First-principles data

[LAK on r2SCAN geometries] low-density amorphous InGaZnO4 (5.24 g/cm³), In atom (bonded to 5 O at 2.07 to 2.26 Å), pristine structure from quench run 6 (remark: such values missed their lab check, which had only other elements; a learned potential made the glass): ¹¹⁵In quadrupole coupling C_Q (eQV_zz/h) = 92 MHz